Calculated properties

Within GGA-PBEsol, BiZr6Sb (Pm-3, cubic) is found to have an average DOS within approximately ±0.4 eV of the Fermi level of 1.318 states/eV per atom.
Nb3Mn8Si (P3m1) was studied in r²SCAN (remark: doubtful), where its average DOS within approximately ±0.4 eV of the Fermi level equals 0.916 states/eV per atom, its spin polarisation in the vicinity of the Fermi level equals -9.52 % and its largest local spin magnetic moment μ_spin equals 2.723 μB.
Within r²SCAN, V(Pd)[0] in PdScSi (P31m, trigonal) (27-atom supercell) is found to have an average DOS within approximately ±0.4 eV of the Fermi level of 0.504 states/eV per atom.
Nb substituting for Pd in Pd2In3 (P-3m1) (16.7% Nb) was studied in GGA-PBEsol, where its average DOS within approximately ±0.4 eV of the Fermi level equals 0.456 states/eV per atom.
W(Nb) in RhNb (P4/mmm, tetragonal) (25% W doping) was studied in WC, where its average DOS within approximately ±0.4 eV of the Fermi level equals 0.799 states/eV per atom.
Within MS1, La12Y3Sc (P4/mmm) is found to have an average DOS within approximately ±0.4 eV of the Fermi level of 1.431 states/eV per atom.
ZnNi2Co3Si9 (C2/c, monoclinic) (distant dopant pair) was studied in GGA-PBEsol, where its average DOS within approximately ±0.4 eV of the Fermi level equals 0.323 states/eV per atom.
Within GGA-PBEsol, V(Al)[0] (site 2 of 4) in Al4CoTi (Amm2, orthorhombic) (36-atom supercell) is found to have an average DOS within approximately ±0.4 eV of the Fermi level of 0.592 states/eV per atom.
La3CaTe4 (Cmmm, orthorhombic) was studied in r2SCAN+D4+SOC, where its average DOS within approximately ±0.4 eV of the Fermi level equals 0.602 states/eV per atom.
Within MS0, As(C)[0] (next to 6 Zr) in NbZrCAs (P-3m1, trigonal) (32-atom supercell) is found to have an average DOS within approximately ±0.4 eV of the Fermi level of 0.247 states/eV per atom.
Within r²SCAN, Au2Sr2Ge3 (Cmcm, orthorhombic) is found to have an average DOS within approximately ±0.4 eV of the Fermi level of 0.310 states/eV per atom.
Within AM05, Co8WNb2Ta (P3m1, trigonal) is found to have an average DOS within approximately ±0.4 eV of the Fermi level of 1.514 states/eV per atom.
Within HSE, Hf(V)[0] in VHf2N3 (P-3m1, trigonal) (24-atom supercell) (remark: doubtful) is found to have an average DOS within approximately ±0.4 eV of the Fermi level of 0.272 states/eV per atom.
Within vdW-DF-cx, InPd2Y2 (P4/mbm, tetragonal) is found to have an average DOS within approximately ±0.4 eV of the Fermi level of 0.601 states/eV per atom.
Within HSE, Ni(V) in VSrO2H (P4/mmm, tetragonal) (substitution level 1/8) is found to have an average DOS within approximately ±0.4 eV of the Fermi level of 0.133 states/eV per atom, a spin polarisation in the vicinity of the Fermi level of 100 %, a total spin moment ms of the cell of 15 μB and a largest local spin magnetic moment μ_spin of 1.617 μB.
Within r²SCAN, Bi(Ca) in HfY2CaAs4 (P2/m, monoclinic) (substitution level 1/4) is found to have an average DOS within approximately ±0.4 eV of the Fermi level of 0.127 states/eV per atom.
Within r2SCAN+rVV10, Tl(Ga) in AlGa2La4 (R-3m, rhombohedral) (substitution level 1/8) is found to have an average DOS within approximately ±0.4 eV of the Fermi level of 0.863 states/eV per atom.
4Hb-TaS2 (P63/mmc) was studied in r2SCAN+D3(BJ), where its average DOS within approximately ±0.4 eV of the Fermi level equals 0.506 states/eV per atom.
Within MS-PBEl, americium dioxide (Fm-3m, cubic) (remark: doubtful) is found to have an average DOS within approximately ±0.4 eV of the Fermi level of 0.856 states/eV per atom and a spin polarisation in the vicinity of the Fermi level of 100 %.
Ga(Al) (next to 8 Ni) in Al4CuNi3 (Pmmm, orthorhombic) (substitution level 1/16) was studied in r²SCAN, where its average DOS within approximately ±0.4 eV of the Fermi level equals 0.328 states/eV per atom.
A neutral Sn-on-Pt antisite in Pt2Pd8Sn (P-1) (33-atom cell) was studied in SOGGA11, where its average DOS within approximately ±0.4 eV of the Fermi level equals 1.028 states/eV per atom.
Within DFT-LDA, Pb(In) (site 1 of 2) in In4Cu15 (P4/mmm, tetragonal) (25% Pb doping) is found to have an average DOS within approximately ±0.4 eV of the Fermi level of 0.315 states/eV per atom.
C(B) (site 3 of 3) in Ti2B3 (C2/c, monoclinic) (substitution level 1/30) was studied in HSE, where its average DOS within approximately ±0.4 eV of the Fermi level equals 0.206 states/eV per atom.
MoZr2Si2 (P4/mbm, tetragonal) was studied in GGA-PBEsol, where its average DOS within approximately ±0.4 eV of the Fermi level equals 0.408 states/eV per atom, its G_VRH equals 114.9 GPa, its modulus of elasticity (Hill average) equals 283.1 GPa, its C11 equals 321.7 GPa, its C12 equals 121.9 GPa and its C13 equals 110.3 GPa.